DFT (r2SCAN) predicts that BaAuGa2 in R-3m has a ρλ along the worst axis of 23.2 ×10⁻¹⁶ Ω m².

DFT (r2SCAN) predicts that Ca3Ni4Ga7 in C2/m has a mean atoms-in-molecules (AIM) charge on Ca of 1.34 e, a mean atoms-in-molecules (AIM) charge on Ni of -0.69 e and a mean atoms-in-molecules (AIM) charge on Ga of -0.18 e.